Formula; Case; Theory; Remark; Shortest Mo-Mo distance within the cluster [Å]; Shortest distance to a surface O atom [Å]; Net Bader charge on the cluster [e]; Net Hirshfeld spin moment on the cluster [μB]; Adhesion energy against the free cluster frozen in this shape (positive if bound) [eV]
Mo_6 cluster on the clean IrO2(110) surface; lowest-energy 3D or upright configuration; r2SCAN+rVV10; the thin slab distorts; 2.34; 1.96; 4.25; 2.1; 19.91